| compound | space group | system | functional | mean surface energy [J/m²] | mean tensile surface stress averaged over directions [N/m] |
|---|---|---|---|---|---|
| AgAlSeS | #24 | (011) surface plane, top layer S, then Al and, on the other side, top layer Ag, then Se | DFT-r2SCAN | 0.44 | 0.0 |